formula  symmetry  system  functional  remark  result  experiment
Hf$_{2}$SnSSe$_{5}$  P3m1, no. 156  -  r²SCAN0  -  theoretical direct gap E$_{g}$,dir 2.747 eV  -
Na$_{2}$ZnSiSe$_{4}$  I-42m, no. 121  -  r2SCAN  -  theoretical direct gap E$_{g}$,dir 1.983 eV  -
Mg$_{4}$SSe$_{2}$Te  Pmm2, no. 25  at 2 GPa  PBEsol  -  theoretical direct gap E$_{g}$,dir 1.961 eV  -
Ga$_{4}$Se$_{3}$S  P6$_{3}$mc, no. 186  -  M06-2X  -  theoretical direct gap E$_{g}$,dir 4.705 eV  -
Cd$_{2}$TaN$_{3}$  C2/m, no. 12  +0.8% uniaxial strain along [100]  HSE06  -  theoretical direct gap E$_{g}$,dir 2.246 eV; energy relative to the unstrained structure 0.552 meV/atom; uniaxial stress (tension positive) 1.752 GPa  -
In$_{4}$AlP$_{3}$As$_{2}$  I-4m2, no. 119  -  AM05  -  theoretical direct gap E$_{g}$,dir 0.630 eV  -
Na$_{3}$TeF  Pm-3m, no. 221  +1% biaxial strain in the (001) plane  DSH  -  theoretical direct gap E$_{g}$,dir 4.070 eV  -
Ca2Zn3S3Te2  R3m  -  r²SCAN+rVV10  -  theoretical direct gap E$_{g}$,dir 1.044 eV  -
TaNbN2  Imm2  -3% biaxial strain in the (001) plane  LDA  doubtful: the gap is so narrow that the bands may be crossed or inverted  theoretical direct gap E$_{g}$,dir 0.958 eV  -
Au2AlGaSe4  I-4  -  HLE17  -  theoretical direct gap E$_{g}$,dir 0.528 eV  -
wurtzite zinc(II) selenide  -  -2.25% uniaxial strain along [1-100]  PBEsol  -  theoretical direct gap E$_{g}$,dir 1.212 eV  unstrained ZnSe (wurtzite, P63mc): band gap = 2.8 eV (0 K, direct)
beryllium selenide (BeSe)  P-3m1, no. 164  on the lattice of BeS  M06-SX  -  theoretical direct gap E$_{g}$,dir 5.125 eV; hole conductivity effective mass (directional harmonic mean) 0.414 m0  unstrained BeSe (zincblende, F-43m): smallest direct gap = 5.5 eV (direct gap at zone centre)
Mg$_{3}$HfSe$_{2}$Br$_{6}$  P2$_{1}$/c, no. 14  -  r2SCAN  -  theoretical direct gap E$_{g}$,dir 2.178 eV  -
Ga5Al3Se5S3  P3m1  at 6 GPa  HSE06+D3(BJ)  -  theoretical direct gap E$_{g}$,dir 2.537 eV  -
perfluoronaphthalene (C$_{10}$F$_{8}$)  -  +1.6% uniaxial strain along [010]  HSE06+D3(BJ)  -  theoretical direct gap E$_{g}$,dir 4.092 eV; energy relative to the unstrained structure 0.087 meV/atom; uniaxial stress (tension positive) 0.138 GPa  -
AgAuIn$_{2}$Te$_{4}$  I-42m, no. 121  -  M06-HF  -  theoretical direct gap E$_{g}$,dir 5.055 eV  -